Computed values

Within ωB97X-D3(BJ), gaseous GeCl3(OAc) (name: (acetato)trichlorogermane) is found to have a smallest ∠(Cl–Ge–O) of 84 °, a ∠(Cl–Ge–O)_max of 155 ° and an angle between two Ge–O bonds of 53 °.